We ran r²SCAN+rVV10 on N2 on the bare In2O3(111) surface, bixbyite structure (molecular adsorption, coverage 0.56 nm⁻²) and found that its min. nonbonded d(N···In), N in adsorbate, In in surface is 2.90 angstrom and its largest-magnitude change in N-N bond length on adsorption (signed) is 0.001 angstrom.